## orthorhombic TiMoB3 [Cmcm, no. 63]
r2SCAN results
absorption cross section per unit volume of a small sphere in water from 400 to 700 nm: 13 μm²/μm³
absorption cross section per unit volume of a small sphere in water from 700 to 1350 nm: 4.4 μm²/μm³

## monoclinic Hf3TaSb [C2/m, no. 12]
r2SCAN results
absorption cross section per unit volume of a small sphere in water from 400 to 700 nm: 12 μm²/μm³
absorption cross section per unit volume of a small sphere in water from 700 to 1350 nm: 3.8 μm²/μm³

## rocksalt lanthanum monoxide [Fm-3m, no. 225]
r2SCAN results
absorption cross section per unit volume of a small sphere in water from 400 to 700 nm: 61 μm²/μm³
absorption cross section per unit volume of a small sphere in water from 700 to 1350 nm: 5.2 μm²/μm³

## orthorhombic La8PdIn2 [Immm, no. 71]
r2SCAN results
absorption cross section per unit volume of a small sphere in water from 400 to 700 nm: 17 μm²/μm³
absorption cross section per unit volume of a small sphere in water from 700 to 1350 nm: 4.2 μm²/μm³

## trigonal Sc2CH2 [P-3m1, no. 164]
r2SCAN results
absorption cross section per unit volume of a small sphere in water from 400 to 700 nm: 16 μm²/μm³
absorption cross section per unit volume of a small sphere in water from 700 to 1350 nm: 2.3 μm²/μm³

## hexagonal LaGa2 [P6/mmm, no. 191]
r2SCAN results
absorption cross section per unit volume of a small sphere in water from 400 to 700 nm: 14 μm²/μm³
absorption cross section per unit volume of a small sphere in water from 700 to 1350 nm: 4.6 μm²/μm³

## tetragonal Ni2MnIn [I4/mmm, no. 139]
r2SCAN results
absorption cross section per unit volume of a small sphere in water from 400 to 700 nm: 21 μm²/μm³
absorption cross section per unit volume of a small sphere in water from 700 to 1350 nm: 7.8 μm²/μm³

## trigonal Rh2Ga3 [P-3m1, no. 164]
r2SCAN results
absorption cross section per unit volume of a small sphere in water from 400 to 700 nm: 22 μm²/μm³
absorption cross section per unit volume of a small sphere in water from 700 to 1350 nm: 8.5 μm²/μm³